First-principles data

Zn7CdS7Se (No. 6), neutral vacant sulfur site (VS) (site 7 of 7), 32 atoms per supercell, pure elements as reference by r2SCAN meta-GGA -> E_f 3.98 eV
A15 IrTi3, titanium-site palladium (PdTi), 1 out of 24 by HSEsol -> N(E) within ~0.4 eV of E_F 0.793 states/eV per atom
Rh4MgSr2As3 (No. 21), rhodium-site gold (AuRh) (site 2 of 3), 1 out of 12 by rev-vdW-DF2 -> N(E) within ~0.4 eV of E_F 0.598 states/eV per atom
NiPd2VGe2 (No. 11), (100) facet, 12.4 Å thick film by HSEsol -> N(E) within ~0.2 eV of E_F 0.424 states/eV per atom
SnGaIn6P6 (No. 1), two dopants in close proximity by BEEF-vdW (remark: doubtful: it includes the strain energy of another functional's geometry) -> energy change ΔE on forming the pair from isolated defects -0.944 eV
In2Ti6N (No. 225), (111) facet, 9.5 Å thick film by r2SCAN meta-GGA -> N(E) within ~0.2 eV of E_F 1.193 states/eV per atom
magnetite (Fe3O4), iron-site chlorine (ClFe) (4-fold site), 1 out of 12 by AM05 (remark: doubtful: it includes the strain energy of another functional's geometry) -> substitution energy E_sub 2.95 eV
CdMgTe2 (No. 160), (11-20) facet, 4.6 Å thick film by r2SCAN meta-GGA -> electron affinity (EA) 3.05 eV